Simulation summary

| Compound | Space group | Case | Theory | Remark | Isotropic ²⁷Al hyperfine coupling a [MHz] | Axial ²⁷Al hyperfine coupling b (A∥ = a + 2b) [MHz] |
|---|---|---|---|---|---|---|
| α-Al₂O₃ | R3̄c | yttrium–vacancy complex (Y_Al–V_O), charge +1, spin 1/2, about C1 symmetry, nucleus: Al with 5 O at 1.75 to 1.97 Å, 3.83 Å from the atom with the most spin | r2SCAN on HSE06 geometries | the isotropic part lacks core polarization | 24.4 | 4.80 |
| AlN | - | germanium–vacancy complex (Ge_Al–V_Al), charge 0, spin 1, about C1 symmetry, nucleus: Al with 4 N at 1.87 to 1.90 Å, 3.17 Å from the atom with the most spin | DD-PBE0 on HSE06 geometries | the isotropic part lacks core polarization | -13.9 | 0.48 |